Calculated properties

r2SCAN run on P on Nb's site in amorphous Ni60Nb40, mean over sites (remark: not checked against measurements; a learned potential made the glass; only 2 sites gave a value; sites were chosen for an easy hop of the host's atom) finished: hopping barrier to a neighbouring vacant Nb site = 0.23 eV